Simulation summary

SCAN0 run on CH4N2S [P21/c, monoclinic] finished: computed electronic band gap = 6.51 eV
HSEsol run on VIr4Pd3 [I4/mmm, tetragonal], lattice parameters set to VIr4Ni3 values finished: computed electronic band gap = 0.00 eV